r2SCAN gives the (100) surface plane of Mn₉Fe₄Ga₁₁ [Cmmm] (remark: perhaps lowered by a distortion) an E_surf of 1.35 J/m².